Calculated properties

Formula; Case; Theory; Remark; Change in adsorbate binding energy from the clean surface (positive = weakened, negative = strengthened) [eV]
RuCl₂(CO)₃ adsorbed on Ru(0001) with an O precoverage of 7.9 nm⁻²; cell cross-section 1.02 nm^2; optB88-vdW//rev-vdW-DF2; "the same calculation in rev-vdW-DF2 missed its lab check on clean surfaces; an adsorbed state may be short-lived; it may split as it lands"; 1.99
CH2 adsorbed on Rh(111) precovered with 1.9 (MeCp) per nm²; 1.57 nm² cell; optB88-vdW//rev-vdW-DF2; "the same calculation in rev-vdW-DF2 missed its lab check on clean surfaces; the clean surface's cell may differ in width"; 0.08